* wurtzite gallium nitride [P6<sub>3</sub>mc, No. 186], Ru<sub>Ga</sub> center, charge -1, spin 2, about Cs symmetry, nucleus: Ru with 4 N at 2.13 to 2.16 Å, part of the defect and with the most spin: DD-PBE0 on HSE06 geometries (remark: not checked against measurements; the ground state is unsure) quadrupole coupling eQVzz/h of ¹⁰¹Ru 226 MHz
* wurtzite zinc oxide [P6<sub>3</sub>mc, No. 186], Ru<sub>Zn</sub> center, charge 0, spin 2, about Cs symmetry, nucleus: Ru with 4 O at 2.08 to 2.21 Å, part of the defect and with the most spin: r2SCAN on HSE06 geometries (remark: not checked against measurements) quadrupole coupling eQVzz/h of ¹⁰¹Ru -178 MHz